Task: estimate the RPBE//r2SCAN+rVV10 result for the reaction SiH3CH3(g) → SiH2CH3* + H* (dissociative adsorption) at two neighbouring rebonded atoms at a step's foot (bare Si and bare Si) on clean stepped Si(001)-2×1 with rebonded SB steps (surface cell area 4.73 nm²) (remark: r2SCAN+rVV10 missed its lab check on barriers; a structure isn't fully relaxed; its electronic state is in doubt; the steps were kept buckled, though a level form with spins is lower in some methods).
Answer: Ea,rev 1.92 eV

Task: estimate the HSE06-D3(BJ)//r2SCAN+rVV10 with a ωB97M-V cluster correction result for the etch step (*O)2SiF2 + Cl2(g) → (*O)SiClF2 + *OCl (Cl2 breaking the Si-O back bond) on hydroxylated α-quartz SiO2(0001) (9.7 geminal silanols/nm²) (1.44 nm² supercell) (remark: r2SCAN+rVV10 missed its lab check on barriers; a ligand bridges two atoms, which the equation doesn't show; a lower path may exist).
Answer: Ea,rev 0.81 eV